Calculated properties

CrMn2Pt (No. 123) by PET-OMat-S (machine-learned potential) -> bulk modulus 120 GPa
C2GeSbTi4 (No. 187) by PBEsol -> bulk modulus 158 GPa
Br2CsF4RbTe (No. 119) by HSE06 -> bulk modulus 12 GPa
AlGaPd (No. 216) by HSE06 -> bulk modulus 115 GPa
ordered Sr0.5Ca0.5O (No. 141) by PBEsol -> bulk modulus 103 GPa
PtSr2Zn (No. 123) by PET-OMAD-S (machine-learned potential) -> bulk modulus 41 GPa
Nb2ZnGa5 (Cmmm) by PBEsol -> bulk modulus 139 GPa
ordered In0.5Al0.5Sn (No. 123) by r2SCAN -> bulk modulus 44 GPa